Computed values

[r2SCAN] SrPdBi2O6 (R3), Sb at the Bi position (site 2 of 2), 1 in 8 (remark: doubtful: the cells may differ in a second way, such as a distortion that only some of them made, so their differences needn't come from the stated change): change in volume per atom = 1.245 %
[r2SCAN] ordered AlTe0.5Se0.5, two-dimensional crystal: electron affinity = 3.20 eV
[r2SCAN] La3Fe5O12 (Ia-3d): lattice constant a = 12.79 Å
[HISS+SOC] Cu2CdGeS3Te (010) surface (Cm), 11.9 Å film: ionization potential = 6.48 eV
[r2SCAN] MgScPd4Ga2 (10-10) surface (R-3m), 6.4 Å film: surface energy = 1.39 J/m2
[r2SCAN] ordered Hf0.5Zr0.5AsS (Imm2): formation energy = -1.40 eV/atom
[r2SCAN] cubic indium mononitride, Au at the In position, 1 in 27: net spin moment of the cell = 2.001 μB, largest spin moment on one atom = 0.476 μB
[PET-OMat-S (machine-learned potential)] FeCo4Pd4Pt (Pmm2): shear modulus (Hill average) = 79.97 GPa, Young's modulus (Hill average) = 203.1 GPa, highest zone-centre vibration of the computed cell = 221.8 cm⁻¹, energy of mixing from FeCo4Pt5 and FeCo4Pd5 in the Pmmm structure = -2.462 meV/atom, Poisson's ratio (Hill average) = 0.270, longitudinal speed of sound in a polycrystal = 4.744 km/s
[LDA] NaRhS2 (11-20) surface (P-3m1), 9.0 Å film (remark: doubtful: it includes the strain energy of another functional's geometry): surface energy = 1.20 J/m2
[r2SCAN+D4] BeZn3O4 (Pmn21), In substituting for Zn (site 1 of 2), 1 in 12: substitution energy = 1.55 eV
[PBEsol] KAgInCl6 (100) surface (C2), 6.9 Å film: calculated band gap = 0.00 eV
[PBEsol] La2Ru3CoGa4 (P-4m2), neutral La interstitial, 30-atom cell, from the pure elements: formation energy = 2.96 eV
[r2SCAN] CuRhGe (P-62m), Al at the Ge position (next to 6 Cu and 3 Rh), 1 in 9: lattice constant a = 6.634 Å, lattice constant c = 3.250 Å, mean distance from the doped site to its 9 nearest neighbours = 2.554 Å, change in volume per atom = -0.601 %
[MEAM (force field)] Ti4Co (I4/m) (remark: doubtful: it relaxed to a cell whose proportions differ from the given one's by over 8%): shear modulus (Hill average) = 42.08 GPa, Young's modulus (Hill average) = 113.5 GPa, elastic constant C11 = 174.7 GPa, elastic constant C12 = 85.26 GPa, elastic constant C13 = 100.2 GPa, elastic constant C33 = 218.7 GPa
[r2SCAN] ordered ScTa0.5Nb0.5Pd6 (I4/mmm): formation energy = -0.68 eV/atom
[HSE06] Mn2Hg5 (P4/mbm), (100) surface, 14.6 Å film: calculated band gap = 0.00 eV
[mBEEF] PtNi3Si5 (P3m1), Pd at the Ni position (next to 1 Pt and 7 Si), 1 in 12 (remark: doubtful: it includes the strain energy of another functional's geometry): substitution energy = 0.24 eV
[AM05] rock-salt cadmium monoxide, Lu at the Cd position, 25% Lu: density of states within about 0.4 eV of the Fermi level = 0.104 states/eV per atom
[BEEF-vdW] HfPtPd2 (100) surface (I4/mmm), 7.9 Å film: density of states within about 0.2 eV of the Fermi level = 0.326 states/eV per atom
[r2SCAN] Sc2ZrS3 (P63/mmc), neutral Sc vacancy defect, 36-atom cell, from the pure elements: formation energy = 0.88 eV
[PBEsol] MgIr4NiGa2 (P4/mmm), neutral Ga vacancy defect (site 2 of 2), 32-atom cell, from the pure elements: formation energy = 3.84 eV
[r2SCAN+rVV10] ordered Ba0.5Ca0.5TaO3 (P4/mmm), neutral interstitial F atom, 30-atom cell, from the pure elements: formation energy = -2.30 eV
[EAM (force field)] Ti2Co2Pd (P4/mbm): bulk modulus = 134 GPa
[r2SCAN] Ba3Sn2O7 (I4/mmm), Pb at the Sn position, 1 in 4: substitution energy = 2.85 eV
[EAM (force field)] MoCo2Ni (I-4m2): lowest optical phonon at the zone centre (negative if imaginary) = 137.2 cm⁻¹
[optB88-vdW] In8Al, film with its surfaces parallel to the (100) planes, about 10 Å thick, with Cd for the outermost In (remark: doubtful): work function = 3.82 eV
[mBEEF] CaRuB (P4/nmm): density of states within about 0.2 eV of the Fermi level = 0.512 states/eV per atom
[r2SCAN] CaIrB (110) surface (C2/m), 10.9 Å film: mean distance to the nearest neighbour = 2.302 Å, distance between the film's outermost nuclei = 9.266 Å, shortest distance between two atoms = 1.947 Å
[r2SCAN] Mn3Ga (10-10) surface (P63/mmc), 8.8 Å film (remark: not the ground state): density of states within about 0.2 eV of the Fermi level = 0.785 states/eV per atom, spin polarisation near the Fermi level = -32.80 %, largest spin moment on one atom = 3.435 μB
[PBEsol] In3NP2 (110) surface (Cmc21), 7.7 Å film: calculated band gap = 1.09 eV
[PBEsol] Pd2Cu (I4/mmm), Zn at the Cu position, 1 in 9: substitution energy = -1.14 eV
[HSE06] Ru2Ir3Zn (P4/mmm), (110) surface, 5.7 Å film: calculated band gap = 0.00 eV